DFT results

## LaNiO3 [Imma, no. 74], +1.5% shear deformation between [010] and [001]
r²SCAN-L results
DOS within ~0.2 eV of EF: 0.308 states/eV per atom

## ZrNi2Si2 [I4/mmm, no. 139], at p = 5 GPa
PBEsol results
DOS within ~0.2 eV of EF: 0.582 states/eV per atom
Hill shear modulus: 94.86 GPa
Hill Young's modulus EH: 246.8 GPa
c11: 301.8 GPa
c12: 133.1 GPa
c13: 169.3 GPa

## ScRuGa [P-62m, no. 189]
MS0 results
DOS within ~0.2 eV of EF: 0.519 states/eV per atom

## V5Si [Cmmm, no. 65], at p = 1.5 GPa
r²SCAN results
DOS within ~0.2 eV of EF: 0.837 states/eV per atom

## Rh3PtAl4 [Pmmm, no. 47], at p = 3 GPa
BEEF-vdW results
DOS within ~0.2 eV of EF: 0.285 states/eV per atom

## Pd2CuAl4 [P4/mmm, no. 123]
OFR2 results
DOS within ~0.2 eV of EF: 0.285 states/eV per atom

## CoCuIn3 [P3m1], +1% biaxial strain in the (11-20) plane
v2-sregTM results
DOS within ~0.2 eV of EF: 0.394 states/eV per atom

## TiFeIrIn [F-43m]
LDA results
DOS within ~0.2 eV of EF: 0.309 states/eV per atom
average Fermi velocity: 2.106 10⁵ m/s

## WPd2Ag [P4/mmm, no. 123]
vdW-DF3-opt1 results
DOS within ~0.2 eV of EF: 0.496 states/eV per atom
average Fermi velocity: 5.874 10⁵ m/s

## ScGa [Cmcm]
r²SCAN+D3(BJ)-ATM results
DOS within ~0.2 eV of EF: 0.770 states/eV per atom
average Fermi velocity: 3.233 10⁵ m/s
free-carrier plasma energy averaged over all directions: 3.621 eV
directionally averaged resistivity–mean free path product: 13.82 10⁻¹⁶ Ω m²

## Mg3Au2Cu [Cmmm]
v2-sregTM results
DOS within ~0.2 eV of EF: 0.284 states/eV per atom

## SnIn2Te4 [R-3m, no. 166]
LDA results
DOS within ~0.2 eV of EF: 0.300 states/eV per atom

## Ti2Cr [Cmcm, no. 63], +2.4% strain applied along the [010] axis
MN15-L results
DOS within ~0.2 eV of EF: 1.379 states/eV per atom

## La2Ni3Ge [P-6m2, no. 187], (0001) plane strained biaxially by +1%, remaining dimensions unchanged
HSE06 results
DOS within ~0.2 eV of EF: 0.437 states/eV per atom
strain energy: 2.970 meV atom⁻¹
half-trace of the in-plane stress tensor (compression negative): 2.275 GPa

## Si3CSn2 [Imm2, no. 44], (100) plane strained biaxially by +1.5%, remaining dimensions unchanged
mBEEF results
DOS within ~0.2 eV of EF: 0.119 states/eV per atom

## BaSrZn4 [Immm, no. 71]
SG4 results
DOS within ~0.2 eV of EF: 0.762 states/eV per atom